Computed values

A surface N atom (bonded to 3 Al, and to B of the adsorbate; level with the adsorbate-free surface's top heavy atom) beside reacted B2H6 (rearranged) on clean (10-10) surface of AlN (adsorption density 1.08 nm⁻²) was studied in r²SCAN+rVV10 (remark: other products may be lower), where its d_min(N–Al) equals 1.87 angstrom, its maximum bond distance r_max(N–Al) equals 1.88 angstrom and its bond length between surface N and adsorbate B equals 1.51 angstrom.